We ran GGA-PBEsol on ZrGe (F-43m) and found that its energy difference ΔE with respect to the Fm-3m phase is 1106 meV atom⁻¹.
When LaZn3Ga (I4mm) is calculated with r²SCAN, the theoretical E_gap is 0.00 eV.
We ran r2SCAN+D3(BJ)+SOC on MgBeZn4Se2Te4 (Cm) and found that its E_form is -0.68 eV/atom.
We ran r²SCAN on ZnCoHf (Cmcm, No. 63) and found that its E_form is -0.32 eV/atom.
When Li3SbS4 (P-43m, No. 215) is calculated with HSE06, the E_form is -0.93 eV/atom.
We ran optB86b-vdW on Al2In3P2Sb3 (R3m, No. 160) (remark: doubtful: it includes the strain energy of another functional's geometry) and found that its E_form is -0.12 eV/atom.
When Zn4S2SeTe (Amm2, No. 38) is calculated with GGA-PBEsol, the S-wave velocity of the polycrystalline material is 2.424 km/s and the ΘD (elastic) is 287.6 K.
When Ti4C5 (I4/m, No. 87) is calculated with PBEsol+DMFT, the largest long-lived d-shell local moment in the paramagnetic state is 0.030 μ_B, the largest instantaneous d-shell moment m_inst is 1.475 μ_B and the quasiparticle mass enhancement 1/Z is 1.022.
When Al4InP4As (R3m, No. 160) is calculated with BEEF-vdW, the theoretical direct band gap is 1.955 eV.
We ran r²SCAN on Li3BrICl (Cc, No. 9) (+1.5% biaxial strain in the (100) plane) and found that its strain energy is 1.363 meV atom⁻¹ and its avg. in-plane stress (+ = tension) is 0.552 GPa.
We ran r²SCAN on BiInK2I6 (R-3, No. 148) and found that its ε(0) is 18.9.
We ran HSE06 on AlGa2InSb4 (P-42m, No. 111) and found that its theoretical direct band gap is 0.818 eV.